DFT results

## bare NiSi(010), in the setting Pnma, whose b is the shortest axis, surface Si atom (bonded to 4 Ni and Si, and to N of the adsorbate; level with the adsorbate-free surface's top heavy atom) beside intact adsorbed SiH2(NMe2)2, coverage 0.89 per nm²
r2SCAN ΔSCF on r2SCAN+rVV10 geometries results
remark: its lab check passed, but had no case like this; the thin slab distorts; the surface is metastable, as it has a lower form
Si 2p3/2 BE (vs. EF, one-point calibration to experiment): 100.15 eV
Si 2p3/2 CLS relative to the substrate component: 0.59 eV
initial-state contribution to the substrate-referenced silicon 2p3/2 binding-energy shift: 0.54 eV
final-state term of ΔEB(Si 2p3/2) relative to the substrate peak: 0.05 eV

## Si0.5Ge0.5(001)-(2×1) with all other surface sites capped by H, band of the symmetric Si-H stretch of SiH3 bonded to Si (2 modes per cell) at the reacting site after the step Si2H6(g) → SiH3* + SiH3* (at the two atoms of one dimer (bare Si and bare Si)), 2.5 nm² cell
rev-vdW-DF2 results
remark: the product may have lower forms
intensity-weighted harmonic frequency ΣI_iω_i/ΣI_i: 2124 1/cm

## the gas-phase dissociation InCl2(StBu)⁻ → InCl2 + StBu⁻
ωB97M-V//ωB97X-D3(BJ) results
remark: not checked against measurements
E_diss at 0 K: 2.83 eV

## zincblende AlAs, substitutional carbon on the arsenic site, charge -1, no free-carrier scattering, 1e20 defects/cm³
r2SCAN + T-matrix and Boltzmann transport results
remark: this method missed its lab check on dopants that give free carriers
lattice thermal conductivity at 300 K with defect scattering from the mass difference only: 58.5 W/(m K)

## AlN(10-10), with one NH2 on each top Al and one H on each top N, after adsorbing 8.6 HF per nm², 0.93 nm² cell
r2SCAN+rVV10 results
remark: a rebuilt layer, which a real surface needn't reach
Q_Bader (mean, before modification) of surface N that ends up bonded to 1 added H: -2.50 e
q_N from Bader analysis, averaged over surface N with 1 bonded added H, after modification: -2.09 e
avg. N-Al back bond length, surface before modification, intact bonds, surface N with 1 added H: 1.886 Å
post-modification average N–Al back-bond distance (unbroken bonds) at surface N sites with 1 added H: 1.884 Å

## a-MoO3 with 4.1 OH/nm² (Mo native oxide model), reaction Ru(chd)(CO)3 → Ru(chd)(CO)2* + CO (Ru(chd)(CO)3 = tricarbonyl(1,3-cyclohexadiene)ruthenium), 1.46 nm² cell
HSE06-D3(BJ)//r2SCAN+rVV10 results
remark: not checked against measurements; its electronic state is in doubt; one patch of a glass that a learned potential made
reaction energy from the separated reactants to the separated products: 0.23 eV

## gas-phase reaction SiCl3(NH2)⁻ → SiCl3 + NH2⁻
ωB97M-V//ωB97X-D3(BJ) results
remark: not checked against measurements
E_diss at 0 K: 4.37 eV

## a-InGaZnO (In:Ga:Zn = 2:1:2), In atom (bonded to 5 O at 2.07 to 2.51 Å), defect-free, quenched sample 3
LAK on r2SCAN geometries results
remark: such values missed their lab check, which had only other elements; a learned potential made the glass; the sign means little, as η is near 1
¹¹⁵In C_Q: -217 MHz

## one magnesium atom incorporated in MnP-type RhSi at the silicon lattice site 1.4 Å below the (011) surface terminated by silicon, axes b < a < c
r2SCAN+rVV10 on rescaled rev-vdW-DF2 geometries results
remark: the same calculation in rev-vdW-DF2 missed its lab check on pure metals
Mg_Si defect formation energy with chemical potentials from solid Mg and solid Si: 1.82 eV
segregation energy E_seg with respect to the same type of site at a depth of 4.2 Å (negative if this site is favoured): 0.18 eV

## an isolated pair of neutral Xe and Ir atoms, lowest electronic state found, head-on collision, by centre-of-mass energy
scalar-relativistic LDA results
remark: not checked against measurements; lacks spin-orbit coupling, which matters here
distance of closest approach r0 at E = 1 eV: 2.047 Å
distance of closest approach r0 at E = 3 eV: 1.940 Å
distance of closest approach r0 at E = 10 eV: 1.754 Å
distance of closest approach r0 at E = 30 eV: 1.532 Å
distance of closest approach r0 at E = 100 eV: 1.267 Å

## low-density amorphous InGaZnO4 (5.24 g/cm³), O atom (neighbours Zn at 1.93 Å (which has 3 O), Zn at 1.94 Å (4 O), Zn at 2.01 Å (4 O), In at 2.26 Å (6 O); 3.41 Å from the defect) at an O vacancy holding one H (charge -1; as H on metal; the missing O was bonded to 2 Ga and 1 Zn; nearest metals Ga at 1.8 Å, Ga at 1.9 Å, Zn at 2.4 Å, Zn at 3.1 Å and Zn at 3.3 Å)
LAK ΔSCF on r2SCAN geometries results
remark: not checked against measurements; a learned potential made the glass; metals trap two of the electrons, and in HSE06 such forms are almost never as stable as charge +1; without the cell's charged background, about 0.2 eV higher per unit of positive charge
O 1s BE shift vs. mean O BE of the defect-free film: 0.19 eV

## aqueous-phase reaction of F⁻ with Si(SiH3)2(OH)-SiH3 (Si cluster model) that breaks the Si-Si bond, 2 further explicit waters, etchant at 1 mol/L, associative path
B3LYP-D4/C-PCM results
remark: this method missed its lab check
Gibbs free energy increase at 25 °C between the two points that define the ωB97M-V barrier: 72.4 kJ mol⁻¹